Calculated properties

With r2SCAN, we obtain for orthorhombic Ga2AlN3 in Imm2, no. 44 (uniaxially strained by +1% along [010]) a hole mass (harmonic mean over directions) of 0.577 m_e, an energy relative to the unstrained cell of 1.046 meV/atom and a uniaxial stress, positive in tension of 3.018 GPa.
With WC, we obtain for a 2D form of FePS3 (iron phosphorus trisulfide) a largest spin moment on one atom of 2.609 μB.
Calculations on orthorhombic CsNbO3 (cesium niobate) in Amm2, no. 38 with PBE yield a computed smallest direct gap of 4.217 eV.
Calculations on rhombohedral In2CS in R3m, no. 160 with LDA yield an energy of formation of 0.2 eV/atom.